Calculated properties

* W substituting for Si at the (131) twin boundary in C54 TiSi2, 1.37 solute atoms per nm², with a the shortest axis and c the longest: RPBE (remark: not checked against measurements) segregation energy from the same sort of site in bulk TiSi2 (negative if bound) at the most stable site -0.82 eV
* α-cristobalite SiO2(101) with 4.9 single silanols per nm², reaction O-SiH3* + glycol → O-SiH2(OCH2CH2OH)* + H2 (co-reactant's ligand exchange; following O-H* + SiH3(NiPr2) → O-SiH3* + HNiPr2; the grafted Si is bonded to one O of the surface), 1.63 nm² cell: HSE06-D3(BJ)//r²SCAN+rVV10 calculated E_LUMO − E_HOMO of the thin slab before the step (surface states counted) 7.51 eV, energy of the slab's highest occupied state with respect to vacuum prior to reaction -8.85 eV, vacuum-referenced LUMO level of the slab prior to the reaction -1.34 eV, calculated band gap E_g of the thin slab with surface states at the transition-state geometry 6.08 eV, calculated post-reaction bandgap of the thin slab with surface states included and any volatile product desorbed 7.46 eV, highest occupied level of the slab relative to the vacuum level after the reaction and removal of any gaseous product -8.25 eV
* the transition state of the gas-phase silylation Co(acac)2 + Si2H6 → Co(SiH3)(acac) + SiH3OC(CH3)(CHC(CH3)(O)), quartet path; acac: acetylacetonate: ωB97X-D3(BJ) imag. freq. (abs. value) 174 1/cm, additional inter-reactant Co–Si bond distance 2.70 Å, Mayer bond order of the additional Co–Si bond between the two reactants 0.27, Hirshfeld fragment charge (first reactant) 0.15 e, net spin population on the first reactant fragment 2.88
* otherwise H-covered diamond(001)-2×1, reaction H2O(g) → OH* + H* (dissociative adsorption) at the two atoms of one dimer (bare C and bare C), 1.01 nm² cell: ωB97M-V//r²SCAN+rVV10 with a CCSD(T) cluster correction (remark: not checked against measurements) adsorption energy before reaction, E(adsorbed) − E(separated) -0.29 eV, ΔE_rxn from the separated reactants to the product -2.90 eV